| compound | symmetry | system | theory | remark | E_vac − E_CBM [eV] |
|---|---|---|---|---|---|
| La2NSeF(110) slab | C2/m, monoclinic | 3.8 Å thick film | r2SCAN | doubtful: the cells may differ in a second way, such as a distortion that only some of them made, so their differences needn't come from the stated change | 1.6 |